Calculated properties

r2SCAN+rVV10 gives Fm-3m BaSe(100) on F-43m ZnTe(110) a work of separation of 0.296 J/m², a shortest distance across of 2.47 Å and an interface dipole of -1.31 eV.
r2SCAN+rVV10 with HSE06 band edges predicts that an Im-3m Fe(110) contact on I-42m Zr3GeO8(103) (remark: this method failed a lab check: a barrier's change between two metals on one substrate) has an electron barrier of 1.50 eV and a hole barrier of 4.21 eV.